{"formula": "SiH4 on clean W(110)", "case": "intact molecule, surface coverage 0.88 nm^-2", "xc": "r²SCAN+rVV10", "remark": "partly dissociated, with a bond stretched by over 18%; at best metastable, as a reacted form is lower in r2SCAN+rVV10", "deformation energy of the surface [eV]": 0.18, "deformation energy of the adsorbate [eV]": 2.65, "interaction energy of the deformed adsorbate and surface [eV]": -5.97, "nonlocal dispersion term of the adsorption energy [eV]": -0.30, "zero-point energy change on adsorption [eV]": -0.02, "highest harmonic wavenumber of the adsorbate [cm-1]": 2231}
{"formula": "beta-Si3N4", "sg": "P63/m, hexagonal", "case": "As-on-Si substitution, at the chemical-potential limit giving the lowest formation energy, Δμ(As) = 0 eV, Δμ(Si) = -1.6 eV (elemental references)", "xc": "r²SCAN with HSE06 band edges", "remark": "an unsure finite-size correction; not checked against measurements", "formation energy with Fermi level at valence band top (charge -3) [eV]": 17.33}